Ge (P63/mmc, no. 194) by DFT (PBEsol) (remark: doubtful) => average DOS within approximately ±0.4 eV of the Fermi level 0.456 states/eV per atom
VWSi2C4 (P3m1), neutral C vacancy (next to 3 Si and 1 V), 32-atom cell by DFT (PBE) => average DOS within approximately ±0.4 eV of the Fermi level 0.481 states/eV per atom
Ni3Al4 (C2/m, no. 12) by DFT (PBE) => average DOS within approximately ±0.4 eV of the Fermi level 0.268 states/eV per atom
L12 Ni3Pt (Pm-3m, no. 221) by r2SCAN meta-GGA => average DOS within approximately ±0.4 eV of the Fermi level 1.173 states/eV per atom, degree of spin polarisation around EF -72.34 %, largest on-site spin moment 0.873 μ_B
ordered Hf0.25Ti0.75N (C2/m, no. 12), oxygen dopant on a nitrogen site (O_N) (next to 2 Hf and 4 Ti), 25% O doping by DFT (PBE) => average DOS within approximately ±0.4 eV of the Fermi level 0.395 states/eV per atom
Cu3Au-type MnNi3 by DFT (PBEsol) => average DOS within approximately ±0.4 eV of the Fermi level 1.061 states/eV per atom, degree of spin polarisation around EF 3.94 %, largest on-site spin moment 3.119 μ_B [expt.: ordered moment = 3.2 μB (for Mn, ordered alloy)]
ordered Sn0.5Ge0.3Si0.2 (Cm, no. 8) by r2SCAN meta-GGA => average DOS within approximately ±0.4 eV of the Fermi level 0.087 states/eV per atom
WTiO4 (Cmmm, no. 65) by r2SCAN meta-GGA (remark: doubtful: the average over energy may be far from the value at the Fermi level itself, and can even change the other way) => average DOS within approximately ±0.4 eV of the Fermi level 0.533 states/eV per atom